Simulation summary

Calculations on Rh diffusion via vacancies in cubic PtAl₂ (platinum dialuminide) (Fm3̄m, cubic) (occupying the Al lattice site, associated with a missing Al atom) with r2SCAN yield a QTAIM (Bader) net atomic charge of Rh at the saddle point of -0.95 e, a Rh magnetic moment at the saddle point of 0 μ_B, a V_rel (saddle point) of -2.9 Å³, a shortest Rh–Al separation in the transition-state geometry of 2.51 angstrom and a shortest Rh–Pt separation in the transition-state geometry of 2.60 angstrom. With r2SCAN on r2SCAN+rVV10 geometries, we obtain for a surface Rh atom (bonded to 9 Rh, and to C of the adsorbate; 0.1 Å above the adsorbate-free surface's top heavy atom) beside reacted RuCp2 (split into C5H5Ru (on Rh) and C5H5 (on Rh)) on clean Rh(111) surface (adsorbed at a surface density of 1.01 × 10¹⁴ per cm²) (remark: other products may be lower) a ground-state q_Bader(Rh) of 0.07 e and a QTAIM charge of Rh in the presence of the core hole, including the hole's charge of -0.07 e. With r2SCAN, we obtain for a single Rh impurity atom in a bond-switched amorphous SiO₂ network at ordinary density (q = +3, average of the lowest-energy sites of the cells) (remark: the glass is a bond-switching model) a Bader charge on the Rh atom of 1.42 e and a total spin moment of the cell of 1 μ_B. Calculations on interstitial Rh in amorphous Zn₂SiO₄ (total charge 0, sample mean over the set of cells) with r2SCAN (remark: a learned potential made the glass) yield a Rh Bader charge, initial configuration of migration of 0.26 e, a total spin moment at the initial state (IS) of the hop of 1 μ_B, a distance from Rh to its nearest atom at the start of migration of 2.04 angstrom and a distortion energy of the amorphous matrix in the initial state of migration of 0.92 eV. Calculations on Ru-site Rh (RhRu) in tetragonal Al₃Ru₂ (I4/mmm, tetragonal) with r2SCAN yield a Bader charge on Rh of -2.58 e, a Rh magnetic moment of 0 μ_B, a relaxation volume ΔV_rel of 0.0 Å³, a minimum Rh-Al distance of 2.53 angstrom and a minimum Rh-Ru distance of 3.01 angstrom. With r2SCAN, we obtain for Nb-site Rh (RhNb) in cubic NbC (niobium(IV) carbide) (Fm3̄m, cubic) a Bader charge on Rh of 0.57 e, a Rh magnetic moment of 0 μ_B, a relaxation volume ΔV_rel of -1.7 Å³ and a minimum Rh-C distance of 2.24 angstrom. With r2SCAN, we obtain for Rh diffusion via vacancies in hexagonal VN (vanadium mononitride) (P6̄m2, hexagonal) (occupying the V lattice site, associated with a missing V atom) a QTAIM (Bader) net atomic charge of Rh at the saddle point of 0.77 e, a Rh magnetic moment at the saddle point of 0.53 μ_B, a V_rel (saddle point) of 4.6 Å³, a shortest Rh–N separation in the transition-state geometry of 1.86 angstrom and a shortest Rh–V separation in the transition-state geometry of 2.34 angstrom. With r2SCAN, we obtain for interstitial Rh in amorphous La₂O₃ (q = +2, average of the lowest-energy sites of the cells) (remark: a learned potential made the glass) a Bader charge on the Rh atom of 0.78 e and a total spin moment of the cell of 1 μ_B. Calculations on cleavage fracture on a (111) plane decorated with Rh_Ir substitutional defects in cubic Ir (iridium) (Fm3̄m, cubic) (Rh in the uncleaved crystal, Rh areal density 3.91 nm⁻², i.e. 1 per 4 primitive 2D cells, uncharged cell, interlayer spacing 2.22 Å at the cut) with r2SCAN yield a Bader charge on Rh of 0.13 e and a minimum Rh-Ir distance of 2.72 angstrom. With r2SCAN, we obtain for Rh diffusion via vacancies in orthorhombic MoN (molybdenum mononitride) (Pnma, orthorhombic) (substituting for Mo, with an Mo vacancy partner, cell setting b < c < a) a QTAIM (Bader) net atomic charge of Rh at the saddle point of 0.59 e, a Rh magnetic moment at the saddle point of 0 μ_B, a V_rel (saddle point) of -0.6 Å³, a shortest Rh–N separation in the transition-state geometry of 2.10 angstrom and a shortest Rh–Mo separation in the transition-state geometry of 2.63 angstrom.